crystal & case & method & remark & isotropic ²⁹Si hyperfine coupling a [MHz] & axial ²⁹Si hyperfine coupling b (A∥ = a + 2b) [MHz] \\
\hline
diamond cubic Si & Pt(Si) defect, charge -1, spin 1/2, about C1 symmetry, nucleus: Si with 1 Pt at 2.34 Å and 3 Si at 2.34 to 2.38 Å, 2.34 Å from the atom with the most spin & PBEsol on HSE06 geometries & not the lowest state that a search found; the ground state is unsure; rough, as it's sensitive to the k-mesh; the isotropic part lacks core polarization & -52.9 & -13.0 \\
low quartz (SiO2) & Be(Si) defect, charge -1, spin 1/2, about C1 symmetry, nucleus: Si with 4 O at 1.61 to 1.62 Å, 4.25 Å from the atom with the most spin & HSE06 hybrid DFT & the isotropic part lacks core polarization & -1.97 & -0.37 \\